Q: What does mBJ give for In<sub>2</sub>ScYN<sub>4</sub> (No. 25)?
A: The conduction-band effective mass is 0.28 m_e.

Q: What does GGA-PBE give for Ca2NH (P-3m1) (on the lattice of Ca2NF)?
A: The average nearest-neighbour interatomic distance is 2.457 Å and the mean H-site bond distance (CN = 6) is 2.688 Å.

Task: estimate the GGA-PBE result for Nb<sub>4</sub>CN<sub>3</sub> (No. 65).
Answer: K<sub>0</sub> 294 GPa

Q: What does GGA-PBEsol give for ScGa2Al2N5 (R3m) (at 10 GPa)?
A: The volume change is -4.885 %.

Task: estimate the DFT-LDA result for Pb2ZrTiO6 (P4mm).
Answer: calculated smallest valence-to-conduction band gap at the same k-point 1.998 eV

Q: What does PET-OMat-S (machine-learned potential) give for GeSi<sub>2</sub>O<sub>6</sub> (No. 5) (-1.2% uniaxial strain parallel to [100])?
A: The average volume per atom is 13.5 Å^3/atom.

Q: What does r2SCAN+D3(BJ) give for SnGe (P63mc) (remark: doubtful: it includes the strain energy of another functional's geometry)?
A: The ΔE (vs. P3m1 phase) is -50.83 meV/atom.

Q: What does GGA-PBEsol give for Zn<sub>3</sub>Cd<sub>3</sub>Mg<sub>2</sub>O<sub>8</sub> (No. 156) (-2.4% uniaxial strain parallel to [0001]) (remark: doubtful: the gap is so narrow that the bands may be inverted)?
A: The conduction-band effective mass is 0.13 m_e.

Task: estimate the DFT-LDA result for LiPbAlAs2 (Pmmm).
Answer: density of states N(E) averaged over approximately E<sub>F</sub> ± 0.2 eV 0.464 states/eV per atom

Q: What does SCAN give for Nb<sub>5</sub>TiN<sub>6</sub> (No. 65) (remark: doubtful: it includes the strain energy of another functional's geometry)?
A: The formation energy from the elements is -1.28 eV atom⁻¹.

Task: estimate the MEAM (force field) result for L12 Pd<sub>3</sub>Fe.
Answer: average volume per atom 14.2 Å^3/atom

Q: What does PBEsol+D3(BJ) give for PF<sub>5</sub> (No. 194) (strained +2.25% in shear between [1-100] and [0001])?
A: The calculated band gap is 7.09 eV.